Simulation summary

[scalar-relativistic r2SCAN] isolated neutral Ca–Hg atom pair, lowest state found, E(AB) − E(A) − E(B) (remark: not checked against measurements): E_int at R = 2.2 Å = 2.442 eV, E_int at R = 2.4 Å = 1.333 eV, E_int at R = 2.6 Å = 0.594 eV, E_int at R = 2.8 Å = 0.191 eV, E_int at R = 3 Å = -0.012 eV, E_int at R = 3.25 Å = -0.115 eV
[scalar-relativistic Hartree-Fock] isolated neutral S–Te atom pair, lowest state found, E(AB) − E(A) − E(B) (remark: not checked against measurements): E_int at R = 1.3 Å = 45.91 eV, E_int at R = 1.4 Å = 29.81 eV, E_int at R = 1.5 Å = 18.56 eV, E_int at R = 1.6 Å = 10.88 eV, E_int at R = 1.8 Å = 2.470 eV, E_int at R = 2 Å = -0.704 eV
[scalar-relativistic ωB97M-V] an isolated pair of neutral H and Sb atoms, lowest electronic state found, relative to the separate atoms (remark: not checked against measurements): E_int at R = 0.25 Å = 675.1 eV, E_int at R = 0.3 Å = 456.3 eV, E_int at R = 0.35 Å = 315.8 eV, E_int at R = 0.4 Å = 223.7 eV, E_int at R = 0.45 Å = 162.4 eV, E_int at R = 0.5 Å = 120.7 eV
[scalar-relativistic r2SCAN] isolated neutral S–Rb atom pair, lowest state found, E(AB) − E(A) − E(B) (remark: not checked against measurements): E_int at R = 0.2 Å = 10948.1 eV, E_int at R = 0.25 Å = 6717.4 eV, E_int at R = 0.3 Å = 4373.5 eV, E_int at R = 0.35 Å = 3010.4 eV, E_int at R = 0.4 Å = 2171.4 eV, E_int at R = 0.45 Å = 1602.4 eV